{"compound": "B20 cobalt monosilicide", "system": "(001) surface plane, 11.1 Å film", "method": "r²SCAN", "remark": "doubtful: it includes the strain energy of another functional's geometry", "surface energy [J/m²]": 2.1}
{"compound": "hcp Re", "space_group": "P63/mmc", "system": "(10-10) surface, 11.9 Å film", "method": "r²SCAN", "remark": "doubtful: it includes the strain energy of another functional's geometry", "surface energy [J/m²]": 3.1}
{"compound": "rock-salt titanium(IV) carbide", "space_group": "Fm-3m, no. 225", "system": "(001) surface plane, 12.9 Å film", "measured": "TiC (Fm-3m): mean surface energy = 1.19 J/m² (polycrystal)", "method": "MEAM (force field)", "surface energy [J/m²]": 3.0}
{"compound": "In2Ga3As4Sb", "space_group": "Cm", "system": "(010) surface, 6.3 Å film", "method": "revTPSS", "remark": "doubtful: it includes the strain energy of another functional's geometry", "surface energy [J/m²]": 0.5}
{"compound": "ordered W₀.₅Mo₀.₅N", "space_group": "P3m1, no. 156", "system": "(11-20) surface plane, 4.4 Å film", "method": "GGA-PBE", "remark": "doubtful: it includes the strain energy of another functional's geometry", "surface energy [J/m²]": 1.3}
{"compound": "InNi₂La₂", "space_group": "P4/mbm, no. 127", "system": "(101) surface plane, 6.9 Å film", "method": "r²SCAN", "remark": "doubtful: it includes the strain energy of another functional's geometry", "surface energy [J/m²]": 1.1}
{"compound": "AlNO4", "space_group": "P21", "system": "(001) surface, 7.9 Å film", "method": "PBE+D3", "surface energy [J/m²]": -1.1}
{"compound": "B20 ruthenium monosilicide", "system": "(001) surface plane, 7.0 Å film", "method": "GGA-PBEsol", "surface energy [J/m²]": 2.4}